Calculated properties

hexagonal Ba2 Bi1 Li1 Te1 in #194 by r²SCAN+rVV10 => ρ 5.53 g/cc, formation energy with respect to competing phases 2 meV/atom, cohesive energy 3.69 eV atom⁻¹
RbSc15O4 in P-3m1 by DFT-r2SCAN => calculated bandgap energy 0.00 eV